Calculated properties

With r2SCAN with a full core hole, we obtain for an O atom (of a hydroxyl; neighbours Ga at 2.08 Å (which has 5 O), Ga at 2.13 Å (5 O), In at 2.20 Å (6 O); H at 1.000 Å; 1.0 Å from the defect) at interstitial H (charge +1; as a hydroxyl; nearest metals In at 2.5 Å, In at 2.5 Å, In at 2.7 Å, Ga at 2.7 Å and Ga at 2.7 Å) in amorphous In-Ga mixed oxide with a molar In-to-Ga ratio of 1:2 (remark: such values missed their lab check; a learned potential made the glass) a ΔE_onset (O K-edge XAS, relative to the same atom without the defect) of 1.55 eV and a shift in the center of gravity of the O K-edge absorption relative to the same atom without the defect of 0.77 eV.
Calculations on the Ti(Hf)-H(i) complex in monoclinic HfO2 (overall spin moment 0 μB when the defect charge is +1, 1 μB when it is 0, metastable arrangement when it is +1) with HSE06 hybrid DFT yield a generalised configuration coordinate offset ΔQ between the +1 and 0 charge states of 1.74 amu^½ Å and a max. atomic displacement, +1/0 of 0.14 angstrom.
Calculations on AB-type Ni-on-Ni(111) thermal ALD (A = Ni(acac)2, B = H2) (doses: 10 Pa for 2 s then 100 Pa for 10 s, with 5 s purges, acac: acetylacetonate) with a mean-field microkinetic model on rev-vdW-DF2 (worse than guessing on published processes) (remark: this model missed its lab check; may miss an oxide, with no Hubbard U; the model has no sink for the precursor's carbon, so any that stays limits growth; no growth of Ni, with solid C favoured; that may be false, as this functional puts deposition too far uphill) yield a net Ni loading per cycle at T = 100 °C of 0.00 atoms/nm².
Calculations on HCHO on CH2CHCH2-precovered Ir(111) (2.9 CH2CHCH2/nm²) (lateral cell area: 1.03 nm²) with RPBE//rev-vdW-DF2 (remark: the same calculation in rev-vdW-DF2 missed its lab check on clean surfaces; an adsorbed state may be short-lived) yield a change in E_ads with respect to the pristine surface (positive = less strongly bound) of 0.36 eV.
Calculations on the reaction Si-CH3 + CH3OH → Si-OCH3 + CH4 of one molecule with one Si-CH3 bond in porous methylated silica glass (SiCOH) containing two CH3 groups per three Si (modeled by Si27C18O45H54) (at one 1.85 Å bond picked for a low product, with the attacked Si bonded to 3 O and 1 C, and the leaving C to 3 H and 1 Si at angles of 111°, 111° and 112° to the bond, at the transition state) with r2SCAN+rVV10 (remark: the glass is a bond-switching model) yield a Bader charge on Si at the site of attack of 3.19 e, a leaving C Bader charge of -0.61 e, a Bader charge of the oxygen from the molecule of -1.29 e and a Bader effective charge of the H atom that undergoes transfer of 0.40 e.
With TASK on r2SCAN geometries, we obtain for AlP (F-43m) with O on 6.25% of the P sites (1.5×10²¹ cm⁻³) (periodic array of neutral dopants, at the undoped r2SCAN lattice, site symmetry 3m, no spin-orbit coupling) (remark: not checked against measurements) a computed undoped host band gap of 2.492 eV.
With RPBE, we obtain for an intact Si–O bond close to the interface of SiO2 on Si0.75Ge0.25(001) strained to the Si lattice (0.8 Å into the amorphous SiO2 from interface 1, total charge 0, reaction: among the atoms of Si-O + HCl, a step that breaks Cl-H and forms Si-Cl and O-H) (remark: one path at one site in one model; not checked against measurements) an energy of the initial state with respect to the neutral site plus free HCl of 1.35 eV and an energy of the reaction-path end point relative to the neutral site and HCl at infinite separation of 2.48 eV.
With LAK on r2SCAN geometries, we obtain for a Ga atom (bonded to 4 O; 3.19 Å from the defect) at an O vacancy (charge +2; the missing O was bonded to 1 In, 1 Ga and 2 Zn; nearest metals Zn at 1.9 Å, Ga at 2.0 Å, Zn at 2.4 Å, In at 2.5 Å and Ga at 3.2 Å) in amorphous InGaZnO4 (remark: such values missed their lab check; a learned potential made the glass) a ⁷¹Ga quadrupole coupling constant (C_Q) of 10.3 MHz.
Calculations on V_Ga near the interface of HfO2 with the (110) face of GaAs (d = 7.1 Å from interface 2 into GaAs, bottom (110) face of GaAs facing HfO2, 4-fold As coordination) with HSE06 hybrid DFT (remark: one site in one model; the defect moves or rebonds away from this site; this method missed its lab check) yield a (+1/-2) charge transition level above the a-HfO2 VBM of 3.61 eV and a separation between the amorphous HfO2 conduction-band edge and the +1/-2 trap level, EC − Et of 1.94 eV.
Calculations on AlCl adsorbate on D0₂₃-type ZrAl3(110), Al termination with r2SCAN+rVV10//rev-vdW-DF2 (remark: the same calculation in rev-vdW-DF2 missed its lab check; some starts fell apart, so it may be short-lived) yield an adsorption energy (negative values indicate binding) of -2.34 eV and a reaction energy of formation from solid aluminum, gaseous HCl and gaseous H2 of -1.57 eV.
With r2SCAN on r2SCAN+rVV10 geometries, we obtain for the reaction Si-O + CH3OH → Si-OCH3 + H-O of one molecule with one Si-O bond in glassy La2Si2O7 (attack at Si with 4 O nearest neighbors, breaking a typical 1.64 Å bond to O, which has 1 Si and 2 La neighbors and bond angles of 95° and 118° with that bond) (remark: the same calculation in r2SCAN+rVV10 missed its lab check on reaction energies; a learned potential made the glass; other bonds change too; the search is unsure in glasses with a metal; the molecule splits at another bond first) a ΔrE relative to the infinitely separated molecule and glass, negative if exoergic of 2.25 eV.
With r2SCAN+rVV10, we obtain for RP Ba4Ti3O10 ((001) film, -2% biaxial, Fmm2, axes from the ideal Ruddlesden-Popper cell, labelled a ≤ b) (remark: not checked against measurements) a lattice parameter a of 3.935 angstrom, a length of lattice vector b of 3.935 angstrom, a cell parameter along the c axis of 29.534 angstrom, a volume per f.u. of 228.61 Å^3 and a mean interoctahedral B–X–B bond angle of 178.3 °.
With HSE06 hybrid DFT, we obtain for Au on Si's site next to Sn on Si's site in diamond cubic Si (space group Fd-3m) (charge 0, spin 1/2, about Cs symmetry, nucleus: Si with 3 Si at 2.32 to 2.37 Å and 1 Au at 2.40 Å, with the most spin, mean of 2 alike) (remark: the isotropic part lacks core polarization) an eigenvalue of A(²⁹Si) closest to zero of -66.7 MHz, a ²⁹Si A-tensor principal component of second-largest magnitude of -67.8 MHz and a ²⁹Si HF tensor principal value Aii (largest in magnitude) of -140 MHz.
Calculations on surface Cl-transfer reaction between Al(N(CH3)2)2* and CuCl* yielding Al(N(CH3)2)2Cl* and Cu* on Al/Cu-terminated η2-CuAl(001) (b < c < a) with optB88-vdW//rev-vdW-DF2 (remark: the same calculation in rev-vdW-DF2 missed its lab check) yield an activation energy relative to the separately adsorbed reactants of 1.06 eV.
With G0W0@ωB97X-D3(BJ)//ωB97X-D3(BJ), we obtain for gaseous HfCl(OEt) (name: chloro(ethoxo)hafnium) (remark: not checked against measurements; the spin-orbit correction may lower a closed shell slightly too much) an IE of occupied level 7, numbered from the top with degenerate levels merged of 15.0 eV, an IE of occupied level 8, numbered from the top with degenerate levels merged of 16.6 eV, an IE of occupied level 9, numbered from the top with degenerate levels merged of 20.8 eV, an IE of occupied level 10, numbered from the top with degenerate levels merged of 24.1 eV, an IE of occupied level 11, numbered from the top with degenerate levels merged of 24.3 eV and an IE of occupied level 12, numbered from the top with degenerate levels merged of 30.7 eV.
Calculations on acid hydrolysis of the Si-C bond of SiF3-CH2F by H3O⁺ in water (cluster model of an as-deposited or plasma-treated low-k film) (3 additional explicit water molecules, 1 M etchant, associative mechanism) with ωB97M-V/C-PCM//B3LYP-D4 (remark: this method missed its lab check; probably too high, as the hydronium must stay beside the bond) yield a ΔG(separated reactants → reactant complex) at 25 °C of 40.0 kJ mol⁻¹, a Gibbs free energy of the first intermediate (adduct) relative to the separated reactants at 25 °C of 60.9 kJ mol⁻¹, a relative Gibbs energy of TS2 (2 H transfers, 25 °C, separated reactants = 0) of 75.8 kJ mol⁻¹, a Gibbs energy ΔG of the 2nd intermediate (addition complex) relative to the infinitely separated reactants at 25 °C of 72.0 kJ mol⁻¹, a Gibbs energy of the third transition state relative to the separated reactants (Si-O forms, Si-C breaks and H transfer, 25 °C) of 187.0 kJ/mol and a relative Gibbs energy of the post-reaction complex (25 °C, separated reactants as zero) of -59.5 kJ mol⁻¹.
Calculations on the aqueous oxidation of the Ge-Si bond of Ge(SiH3)2(OH)-SiH3 (a cluster model of SiGe) by H2O2 with HCl (3 further explicit waters, etchant at 1 mol/L, its parts already together, multistep oxidation) with r2SCAN-D4/SMD//B3LYP-D4 (remark: this method missed its lab check; the change with temperature is unreliable; ωB97M-V's barriers for Ge and SiGe are far above those from measured etch rates) yield a common logarithm of the transition-state theory (TST) rate per bond per second with 1 molar pre-associated etchant at 80 °C of 1.1.
With RPBE//rev-vdW-DF2, we obtain for the reaction 2 MoCl5(g) + 5/2 N2H4(g) → Mo2N(s) + 2 N2(g) + 10 HCl(g) (remark: this method missed its lab check, putting depositions too far uphill) an E_elec(products) − E_elec(reactants) of -0.47 eV, a ΔrG at 200 °C, pi = 1 bar for every gas of -6.29 eV, a ΔrG at 300 °C, pi = 1 bar for every gas of -7.26 eV and a ΔrG at 400 °C, pi = 1 bar for every gas of -8.23 eV.
With r2SCAN+rVV10, we obtain for a free-standing (112) film of 8 cation layers cut from tetragonal (P42/nmc) Hf0.5Zr0.5O2 (indexed on a 3.6 × 3.6 × 5.2 Å cell, Hf and Zr in alternate planes, with 1 HCl taken up on each face per 37 Å² cell) (remark: not checked against measurements; it may have no barrier to the lower form; sensitive to the arrangement of H; only metastable) a ⟨d_bond⟩ in cation layer 1 from the higher-E_vac face of 2.124 angstrom, a ⟨d_bond⟩ in cation layer 2 from the higher-E_vac face of 2.106 angstrom, a ⟨d_bond⟩ in cation layer 3 from the higher-E_vac face of 2.160 angstrom, a ⟨d_bond⟩ in cation layer 4 from the higher-E_vac face of 2.142 angstrom, a ⟨d_bond⟩ in cation layer 5 from the higher-E_vac face of 2.139 angstrom and a ⟨d_bond⟩ in cation layer 6 from the higher-E_vac face of 2.175 angstrom.
Calculations on N on Se's site at the Se core of the 30° Shockley partial in ZnSe (space group F-43m) (Burgers vector 1/6⟨112⟩, line direction ⟨110⟩, glide plane (111), lowest-energy core found, one defect per 16.0 Å of line) with HSE06 on r2SCAN geometries (remark: the same calculation in r2SCAN missed its lab check in Si; includes the potential of a charged line, which depends on the cell) yield an Eb to the dislocation (Eb > 0 attractive), EF − E_VBM = 1.03 eV of 0.58 eV and an Eb to the dislocation (Eb > 0 attractive), EF − E_VBM = 2.31 eV of -0.22 eV.
With r2SCAN meta-GGA, we obtain for O_i near the SiO2/GaN interface, both polar faces of GaN (0.8 Å into the amorphous SiO2 from interface 1, the Ga face, (0001), of GaN against SiO2, bonded to 2 Ga + 1 Si at charge +1, bonded to 1 Ga + 1 Si at charge -2, Fermi level at the VBM of GaN, against O2 molecules) (remark: one site in one model; the defect moves or rebonds away from this site; not checked against measurements) a formation energy (q = +1) of 0.00 eV, a formation energy (q = 0) of -0.07 eV, a formation energy (q = -1) of 1.33 eV and a formation energy (q = -2) of 2.65 eV.
Calculations on the Cu(Zn)-V(O) complex in B4 ZnO (charge 0, spin 1/2, about Cs symmetry, nucleus: O with 1 Cu at 1.91 Å and 3 Zn at 2.00 Å, 1.91 Å from the atom with the most spin) with HSE06 hybrid DFT (remark: this charge is never the stable one) yield an isotropic hyperfine parameter a for ¹⁷O of -42.7 MHz, an anisotropic ¹⁷O hyperfine coupling constant b (A∥ = a + 2b) of -19.0 MHz, a ¹⁷O CQ of -2.34 MHz, a ηQ of 0.02, a net unpaired spin inside the atomic Voronoi polyhedron of 0.109 electrons and a site-projected net spin of s character (PAW sphere) of 0.006 electrons.
Calculations on an O atom (bonded to 1 In and 3 Zn; 2.88 Å from the defect) at an O vacancy (charge +2; the missing O was bonded to 1 Ga and 3 Zn; nearest metals Ga at 2.0 Å, Zn at 2.1 Å, Zn at 2.7 Å, Zn at 2.8 Å and Ga at 3.4 Å) in amorphous phase of In-Ga-Zn-O with 1:3:6 cation stoichiometry with LAK on r2SCAN geometries (remark: such values missed their lab check; a learned potential made the glass) yield a ¹⁷O quadrupolar coupling constant C_Q of -1.16 MHz.
With DFT (PBEsol), we obtain for the band of the scissor of CH2 bonded to C and Si (one mode per cell) at the reacting site after the step O-H* + O-Si(nPr)Cl2* → (O)2Si(nPr)Cl* + HCl (earlier: Si(nPr)Cl3 binds at O-H and loses Cl as HCl) on amorphous SiO2 surface model (OH coverage = 4.1 nm⁻²) (A_cell = 1.5 nm²) (remark: such values missed their lab check in r2SCAN+rVV10; one small patch, and a learned potential made the glass; the product may have lower forms) a harmonic normal-mode frequency of 1362 cm^-1.
Calculations on the metal atom (of those within 4 Å) whose 1s level changes most at interstitial H (charge +1) in amorphous phase of In-Ga-Zn-O with 4:1:1 cation stoichiometry with HSE06 ΔSCF on r2SCAN geometries (remark: not checked against measurements; a learned potential made the glass; without the cell's charged background, about 0.2 eV higher per unit of positive charge; some sites include a lasting rearrangement of the glass) yield a ΔEB(Zn 2p) relative to the Zn average in the defect-free film (mean of 4 sites where the atom is Zn) of -0.01 eV, a lowest Zn 2p binding energy shift among 4 Zn sites with respect to the Zn average in the defect-free film of -0.47 eV and a maximum ΔEB(Zn 2p) over 4 Zn-occupied sites, referenced to the mean for Zn in the defect-free film of 0.35 eV.
Calculations on the etch step *CoF + *F → CoF2(g) (the Co is an adatom, and takes F from the terrace) on F-covered Co(0001) (1.2 F atoms per nm² on the terrace) (A = 0.84 nm² per surface cell) with r2SCAN+rVV10 yield a Bader charge of the reacting F atom at the transition state of -0.73 e.
With ωB97M-V/SMD//B3LYP-D4, we obtain for aqueous Mo-O scission with H3PO4 as the etching species (MoO2(OH)-OMoO2OH cluster for MoO3) (no further explicit waters, etchant at 1 mol/L, an alternative to the lowest path found, a path on which the metal first binds the new group) (remark: this method missed its lab check; the metal has fewer neighbors than in many solids, so may react far more easily than its film; the metal may hold too few waters; ωB97M-V's barriers on metals are below measured ones; forms with a further bridge, which can be much lower, were left out) a Δ‡G at 25 °C (greatest increase from the reactants or any preceding local minimum) of 37.3 kJ mol⁻¹.
With r2SCAN+rVV10, we obtain for antipolar orthorhombic (Pbca) HfO2 with Y on 6.25% of the cation sites, Gd on 6.25% of the cation sites and compensating vacancies on 3.12% of the O sites (stress-free, one quasi-random Hf28Y2Gd2O62 cell) a unit-cell volume per cation site of 33.74 Å^3.
Calculations on the reaction HI* → H* + I* on Co/Si-terminated CoSi(100) precovered with 6.0 I per nm² (lateral cell area: 1.17 nm²) with RPBE//rev-vdW-DF2 (remark: the reactant is unbound in this method, so this means little) yield an activation energy (Ea) relative to the adsorbed reactant state of 1.13 eV.
Calculations on the Te_S–V_S complex with the vacancy across the layer in free-standing monolayer 2H-WS2 with r2SCAN+rVV10 (remark: not checked against measurements) yield a complex binding energy (> 0 is attractive) for neutral defects of -0.11 eV.
With r2SCAN+rVV10, we obtain for a shorted capacitor of polar (Pca21) HfO2 (111) between Ru(0001) electrodes (6 cation planes thick, hcp Ru strained to fit the film, abrupt single-domain model, polarization counted from cubic fluorite, with 1 O added for each outermost cation at its top interface, polarized toward the top interface) (remark: not checked against measurements; includes any change in the interface's reconstruction) an O insertion energy at the stoichiometric interface (μO from O2 at 0 K, no correction applied) of -2.77 eV per O added.
With rev-vdW-DF2, we obtain for SiH2I2(ads) → SiHI2(ads) + H(ads) on NiSi2(111) (Si termination, Ni precoverage 15.6 nm⁻²) (lateral cell area: 1.15 nm²) (remark: this method missed its lab check on clean surfaces' barriers; an adsorbed state may be short-lived; it may split as it lands) an activation energy (Ea) relative to the adsorbed reactant state of 0.06 eV.